Computed values

1. pristine W(110), surface W atom (bonded to 10 W, and to C of the adsorbate; 0.1 Å below the adsorbate-free surface's top heavy atom; one of 2 alike) beside intact adsorbed RuCpEt(CO)2, coverage = 0.88/nm2: RPBE ΔSCF on r2SCAN+rVV10 geometries (remark: its lab check passed, but had no case like this) W 4f7/2 binding energy (referenced to the Fermi level, calibrated to one measured line) 30.99 eV, W 4f7/2 CLS relative to the substrate component -0.40 eV